Within ωB97M-V/SMD//B3LYP-D4 with no outer waters, aqueous [MoO2(C6H7O7)(OH)] (distorted octahedral, singlet, ligand bound by 1 alcohol O and 2 carboxyl O, protonated at carboxyl O ×3; ligand, in any protonation state: citrate) is found to have a HOMO energy of -10.664 eV, a LUMO energy (may be a diffuse state) of 0.252 eV, a continuum solvation energy of -171.7 kJ/mol and a dipole moment of 16.69 D.
Within ωB97M-V/SMD//B3LYP-D4 with no outer waters, the [Cu(C10H12N2O8)]²⁻ anion in water (distorted octahedral, doublet, ligand bound by 2 amine N and 4 carboxyl O; ligand, in any protonation state: ethylenediaminetetraacetate) is found to have a HOMO energy of -8.419 eV, a LUMO energy (may be a diffuse state) of 0.148 eV, a continuum solvation energy of -767.1 kJ/mol and a dipole moment (about the center of mass) of 19.84 D.